DFT results

BaNiRhCu in R3m
functional: r2SCAN
electrons per atom (filled shells, Ba 5p): 6.0
band centre from the Fermi level (filled shells, Ba 5p): -13.59 eV
electrons per atom (filled shells, Ni 3d): 8.9
band centre from the Fermi level (filled shells, Ni 3d): -1.56 eV
electrons per atom (filled shells, Rh 4d): 8.6
band centre from the Fermi level (filled shells, Rh 4d): -2.15 eV

URh2Ge2 in P4/nmm
functional: r2SCAN
electrons per atom (filled shells, Ge 4s): 1.3
band centre from the Fermi level (filled shells, Ge 4s): -9.40 eV
electrons per atom (filled shells, Ge 4p): 2.6
band centre from the Fermi level (filled shells, Ge 4p): -3.68 eV

AlRhNpO6 in P42nm
functional: r2SCAN+U
electrons per atom (filled shells, Np 5f): 3.6
band centre from the valence band top (filled shells, Np 5f): -2.41 eV
electrons per atom (filled shells, O 2p): 4.7
band centre from the valence band top (filled shells, O 2p): -3.87 eV

Bi4Ru6O19 in P1
functional: r2SCAN
electrons per atom (filled shells, Bi 6s): 1.8
band centre from the valence band top (filled shells, Bi 6s): -9.74 eV
electrons per atom (filled shells, Bi 6p): 1.2
band centre from the valence band top (filled shells, Bi 6p): -4.68 eV
electrons per atom (filled shells, Ru 4d): 5.8
band centre from the valence band top (filled shells, Ru 4d): -4.16 eV

Pr2MoTe4O14 in P-1
functional: r2SCAN
electrons per atom (filled shells, Te 5p): 1.9
band centre from the valence band top (filled shells, Te 5p): -4.08 eV
electrons per atom (filled shells, O 2p): 4.9
band centre from the valence band top (filled shells, O 2p): -2.41 eV

C6H8ClNO2 in P-1
functional: r2SCAN+rVV10
electrons per atom (filled shells, C 2p): 2.6
band centre from the valence band top (filled shells, C 2p): -5.39 eV
electrons per atom (filled shells, H 1s): 0.6
band centre from the valence band top (filled shells, H 1s): -6.17 eV
electrons per atom (filled shells, O 2p): 4.7
band centre from the valence band top (filled shells, O 2p): -4.33 eV

RbCeSn2Br8 in P-1
functional: r2SCAN+U
electrons per atom (filled shells, Rb 4p): 6.0
band centre from the valence band top (filled shells, Rb 4p): -10.04 eV
electrons per atom (filled shells, Ce 5d): 1.6
electrons per atom (filled shells, Ce 4f): 1.2
band centre from the valence band top (filled shells, Ce 4f): -0.11 eV
electrons per atom (filled shells, Sn 5s): 1.9

Pb2NiWO6 (lead nickel tungstate) in Fm-3m
functional: r2SCAN+U
electrons per atom (filled shells, W 5d): 3.0
band centre from the valence band top (filled shells, W 5d): -4.43 eV
electrons per atom (filled shells, O 2p): 5.0
band centre from the valence band top (filled shells, O 2p): -2.43 eV

InGa4Bi in P6/mmm
functional: r2SCAN
electrons per atom (filled shells, Ga 4p): 2.0
band centre from the Fermi level (filled shells, Ga 4p): -3.83 eV
electrons per atom (filled shells, Bi 6s): 1.8
band centre from the Fermi level (filled shells, Bi 6s): -10.62 eV
electrons per atom (filled shells, Bi 6p): 2.7
band centre from the Fermi level (filled shells, Bi 6p): -2.64 eV

AgMgTe2 in Amm2
functional: r2SCAN+rVV10
electrons per atom (filled shells, Ag 4d): 9.8
band centre from the Fermi level (filled shells, Ag 4d): -4.31 eV
electrons per atom (filled shells, Te 5s): 1.9
band centre from the Fermi level (filled shells, Te 5s): -10.91 eV
electrons per atom (filled shells, Te 5p): 4.9
band centre from the Fermi level (filled shells, Te 5p): -2.33 eV

Mg15Ti in P-6m2
functional: r2SCAN
electrons per atom (filled shells, Ti 3d): 3.3
band centre from the Fermi level (filled shells, Ti 3d): -0.83 eV

C14H12N2O4SZn in P-1
functional: r2SCAN+rVV10
electrons per atom (filled shells, C 2p): 2.8
band centre from the valence band top (filled shells, C 2p): -4.75 eV
electrons per atom (filled shells, O 2p): 5.0
band centre from the valence band top (filled shells, O 2p): -2.76 eV
electrons per atom (filled shells, S 3p): 1.2
band centre from the valence band top (filled shells, S 3p): -5.98 eV

Sr5Nb4O15 in P-3c1
functional: r2SCAN
electrons per atom (filled shells, Nb 4d): 2.6
band centre from the valence band top (filled shells, Nb 4d): -3.25 eV
electrons per atom (filled shells, O 2p): 5.0
band centre from the valence band top (filled shells, O 2p): -1.81 eV

Ca10(PO4)6Se in P-3
functional: r2SCAN
electrons per atom (filled shells, P 3p): 1.0
band centre from the valence band top (filled shells, P 3p): -6.00 eV
electrons per atom (filled shells, O 2p): 5.2
band centre from the valence band top (filled shells, O 2p): -3.69 eV
electrons per atom (filled shells, Se 4p): 5.4
band centre from the valence band top (filled shells, Se 4p): -0.29 eV

Mg2Zn3Al in R-3m
functional: r2SCAN
electrons per atom (filled shells, Zn 3d): 10
band centre from the Fermi level (filled shells, Zn 3d): -8.09 eV
electrons per atom (filled shells, Al 3p): 3.6
band centre from the Fermi level (filled shells, Al 3p): -3.87 eV

Ca3Zn2Sn in Cmmm
functional: r2SCAN
electrons per atom (filled shells, Zn 3d): 10
band centre from the Fermi level (filled shells, Zn 3d): -7.27 eV
electrons per atom (filled shells, Sn 5s): 1.8
band centre from the Fermi level (filled shells, Sn 5s): -7.16 eV
electrons per atom (filled shells, Sn 5p): 3.9
band centre from the Fermi level (filled shells, Sn 5p): -1.86 eV

SrCu9Ga4 in I4/mcm
functional: r2SCAN
electrons per atom (filled shells, Cu 3d): 9.7
band centre from the Fermi level (filled shells, Cu 3d): -3.17 eV
electrons per atom (filled shells, Ga 4s): 1.4
band centre from the Fermi level (filled shells, Ga 4s): -6.65 eV
electrons per atom (filled shells, Ga 4p): 2.8
band centre from the Fermi level (filled shells, Ga 4p): -3.26 eV

BaLaZn10 in Pmmm
functional: r2SCAN
electrons per atom (filled shells, Ba 5p): 6.0
band centre from the Fermi level (filled shells, Ba 5p): -13.51 eV
electrons per atom (filled shells, La 5d): 3.2
band centre from the Fermi level (filled shells, La 5d): -2.13 eV
electrons per atom (filled shells, La 4f): 0.2
band centre from the Fermi level (filled shells, La 4f): -1.47 eV

VRuPt2 in P4/mmm
functional: r2SCAN
electrons per atom (filled shells, V 3d): 3.8
band centre from the Fermi level (filled shells, V 3d): -2.38 eV
electrons per atom (filled shells, Ru 4d): 7.3
band centre from the Fermi level (filled shells, Ru 4d): -2.80 eV
electrons per atom (filled shells, Pt 5d): 8.8
band centre from the Fermi level (filled shells, Pt 5d): -4.35 eV

CaRu4B4 in P42/nmc
functional: r2SCAN
electrons per atom (filled shells, Ru 4d): 7.3
band centre from the Fermi level (filled shells, Ru 4d): -2.82 eV
electrons per atom (filled shells, B 2p): 2.4
band centre from the Fermi level (filled shells, B 2p): -4.11 eV

Sr2MgIn12 in P4/nbm
functional: r2SCAN
electrons per atom (filled shells, In 5s): 1.2
band centre from the Fermi level (filled shells, In 5s): -5.47 eV
electrons per atom (filled shells, In 5p): 2.2
band centre from the Fermi level (filled shells, In 5p): -2.87 eV

Ca3Pd8Sb in R3m
functional: r2SCAN
electrons per atom (filled shells, Pd 4d): 9.4
band centre from the Fermi level (filled shells, Pd 4d): -2.73 eV
electrons per atom (filled shells, Sb 5s): 1.8
band centre from the Fermi level (filled shells, Sb 5s): -9.39 eV
electrons per atom (filled shells, Sb 5p): 3.5
band centre from the Fermi level (filled shells, Sb 5p): -3.51 eV

CaLa2Se4 in Cmcm
functional: r2SCAN+rVV10
electrons per atom (filled shells, La 5d): 1.8
electrons per atom (filled shells, La 4f): 0.2
band centre from the valence band top (filled shells, La 4f): -1.01 eV
electrons per atom (filled shells, Se 4p): 4.9
band centre from the valence band top (filled shells, Se 4p): -1.50 eV

oxide argyrodite Li6O(PO4)Br
functional: r2SCAN
electrons per atom (filled shells, P 3p): 1.1
band centre from the valence band top (filled shells, P 3p): -5.34 eV
electrons per atom (filled shells, O 2p): 5.2
band centre from the valence band top (filled shells, O 2p): -2.42 eV
electrons per atom (filled shells, Br 4p): 5.7
band centre from the valence band top (filled shells, Br 4p): -1.31 eV